{"formula": "PdTeI2", "sg": "P21/m, no. 11", "xc": "r2SCAN+D3(BJ)", "remark": "doubtful: this method may have relaxed the cell to another structure than the given one", "mean spacing of the layers [Å]": 8.729}
{"formula": "Al2SiO5", "sg": "Pnnm, no. 58", "case": "Li(Si), 1 out of 4", "xc": "HSE06", "substitution energy [eV]": 10.73}
{"formula": "YPt6B2", "sg": "P-31m, no. 162", "case": "Ga(B), 1 out of 6", "xc": "PET-OMAD-S (machine-learned potential)", "substitution energy [eV]": 1.63}
{"formula": "Co2Ag3Al3", "sg": "Cm, no. 8", "case": "(010) surface plane, t_film = 7.2 Å", "xc": "PBEsol", "work function [eV]": 4.17}
{"formula": "Mg2Eu", "sg": "P63/mmc", "case": "(10-10) surface, 10.8 Å film", "xc": "HSE06", "density of states within about 0.2 eV of the Fermi level [states/eV per atom]": 0.614, "spin polarisation near the Fermi level [%]": 11.62, "largest spin moment on one atom [μB]": 7.193}
{"formula": "Nb2S", "sg": "P4/nmm, no. 129", "case": "(100) surface plane, t_film = 5.0 Å", "xc": "LDA", "remark": "doubtful: it includes the strain energy of another functional's geometry", "surface energy [J/m²]": 2.12}
{"formula": "Sc4IrCo2", "sg": "R-3m, no. 166", "case": "(10-11) surface plane, t_film = 11.2 Å", "xc": "vdW-DF-cx", "work function [eV]": 2.38}
{"formula": "In2AlAs3", "sg": "P-3m1, no. 164", "xc": "r2SCAN", "remark": "doubtful", "density of states within about 0.4 eV of the Fermi level [states/eV per atom]": 0.428}
{"formula": "AuSb", "sg": "Fm-3m", "case": "neutral Ar interstitial, 32-atom cell", "xc": "AM05", "remark": "doubtful: the cells may differ in a second way, such as a distortion that only some of them made, so their differences needn't come from the stated change", "density of states within about 0.4 eV of the Fermi level [states/eV per atom]": 0.381}
{"formula": "Sn4Ge5Si7", "sg": "P3m1, no. 156", "case": "V(Ge) (q = 0) (site 5 of 5), periodic cell with 48 atoms", "xc": "TM", "remark": "doubtful: the moment doesn't fit the electron count, so bands are partly filled on this k-mesh", "net spin moment of the cell [μB]": 0.659, "largest spin moment on one atom [μB]": 0.094}
{"formula": "LaScZn4", "sg": "F-43m, no. 216", "case": "Zn(Sc) (q = 0), pure-element reservoirs, 24-atom supercell", "xc": "LDA", "remark": "doubtful: it includes the strain energy of another functional's geometry", "formation energy [eV]": 0.80}
{"formula": "Ba2Ag2S2Se", "sg": "C2/m, no. 12", "case": "(001) surface plane, t_film = 17.8 Å", "xc": "r2SCAN+SOC", "electron affinity [eV]": 2.93}